DFT (PBE) predicts that Ni5Au2 [C2/m] (-3% biaxial strain in the (001) plane, other dimensions held) has a mean nearest-neighbor separation of 2.523 Å, a minimum distance from Ni to its nearest neighbors of 2.495 Å and a distance from nickel to the furthest atom in its first coordination sphere of 2.678 Å.
PET-MAD-S 1.6 (machine-learned potential) gives WRu2 [Fd-3m] a G_Hill of 118.3 GPa, a modulus of elasticity (Hill average) of 315.0 GPa, a c11 of 463.9 GPa, a c12 of 236.1 GPa and a c44 of 121.3 GPa.
DFT (PBE) gives monoclinic ScInAl2N4 [P2/m] (+2% biaxial strain in the (001) plane) an E_strain of 12.14 meV/atom and a mean biaxial stress (tension positive) of 9.262 GPa.
LAK predicts that tetragonal Sn5MgO6 [P4mm] has a computed band-gap energy of 0.62 eV.
DFT-LDA gives orthorhombic BaPbZr2O6 [Pmm2] (remark: doubtful) a directional harmonic mean hole mass ⟨1/mh*⟩⁻¹ of 1.690 m₀.
Measurements on Cs2PdBr6 (Fm-3m) find a band gap of 1.6 eV. GW (G0W0@PBE) gives vacancy-ordered double perovskite Cs2PdBr6 [Fm-3m] a computed band-gap energy of 2.35 eV.
PBE+D3(BJ) predicts that VSnS3Se [P21/m] (-0.75% uniaxial strain along [001]) has a distance from tin to the furthest atom in its first coordination sphere of 2.714 Å and an average Poisson strain of 0.127 %.
DFT (PBEsol) predicts that monoclinic Hf5ZrN6 [P2/m] has a volume per atom of 11.4 Å^3/atom.
r2SCAN meta-GGA predicts that cubic TiNF [F-43m] has an E_f of -2.13 eV per atom.
DFT (PBE) gives L12 AuCu3 (at 4 GPa) an electronic DOS in a window of about ±0.2 eV centered on the Fermi energy of 0.248 states/eV per atom.
MACE-MPA-0 (machine-learned potential) predicts that orthorhombic KLi2AuO2 [Ama2] has a volume per atom of 15.6 Å^3/atom.
BLYP gives cubic FeCoZnSi [F-43m] (at 6 GPa) a volume per atom of 12.2 Å^3/atom.
HSE06@PBE gives orthorhombic BaPbO2 [Pma2] (+3% uniaxial strain along [100]) a computed smallest direct gap of 2.392 eV.
When Ni (fcc, Fm-3m) is measured, the ordered moment is 0.6 μB (for Ni, 0 K, neutron diffraction). DFT (PBE) gives bcc Ni an electronic DOS in a window of about ±0.2 eV centered on the Fermi energy of 1.637 states/eV per atom, a ⟨vF⟩ of 2.692 10⁵ m/s, a spin polarisation of the electronic states near the Fermi level of -65.51 %, a maximum atom-resolved spin moment of 0.547 μ_B and an energy relative to fcc of 93.78 meV/atom.
r2SCAN meta-GGA gives hexagonal Mo3InS3 [P6_3/m] (remark: without LO-TO splitting) a highest optical phonon frequency at Γ of 352 cm^-1.
DFT-LDA predicts that trigonal Ga2AlPAs2 [P3m1] (+0.75% biaxial strain in the (11-20) plane) has a me* of 0.06 m₀.